Simulation summary

[LDA] VRh8, slab cut parallel to the (100) plane, approx. thickness: 8 Å, orientation: {110} (parent cubic basis), substitution: Ir for outermost Rh: density of states within about 0.2 eV of the Fermi level = 1.220 states/eV per atom